HSE06 gives a (10-10)-oriented surface of PdYZn (P-62m, No. 189) (slab thickness = 12.5 Å) a theoretical E_gap of 0.0 eV.
HSE06 gives a (100)-oriented surface of I3K2Na (Immm, No. 71) (slab thickness = 7.2 Å) a theoretical E_gap of 4.0 eV.
HSE06 predicts that the (11-20) surface of AcCuF6 (R-3m) (10.7 Å film) has a theoretical E_gap of 3.2 eV.
HSE06 predicts that a (100)-oriented surface of Al3Co (P42/mnm, No. 136) (slab thickness = 12.4 Å) has a theoretical E_gap of 0.0 eV.
HSE06 predicts that a film with its surfaces parallel to the (111) planes of Al2CY6 (film thickness ~11 Å, plane indexed on the ordered lattice, Ga replacing the outermost Al atoms) has a theoretical E_gap of 0.0 eV.
HSE06 predicts that Al2O7Rb2Sb2 (P-3m1, No. 164) has a theoretical E_gap of 4.6 eV.
HSE06 gives a film with its surfaces parallel to the (010) planes of C6Hf5Ta (approx. thickness: 15 Å, orientation: {110} (parent cubic basis), substitution: Si for outermost C) a theoretical E_gap of 0.0 eV.
HSE06 gives CoCu3 (P-6m2, No. 187) a theoretical E_gap of 0.0 eV.
HSE06 gives Ra2AsI (R-3m) a theoretical E_gap of 1.9 eV.
WC predicts that rutile HfO2 has a theoretical E_gap of 3.9 eV. As measured, HfO2 (phase not stated) has a band gap of 5.8 eV (approximate value).
HSE06 gives a (110)-oriented surface of CoFe2 (I4/mmm, No. 139) (slab thickness = 9.9 Å) a theoretical E_gap of 0.0 eV.
HSE06 gives a (100)-oriented surface of Al2In3N2P3 (Imm2, No. 44) (slab thickness = 5.6 Å) a theoretical E_gap of 1.1 eV.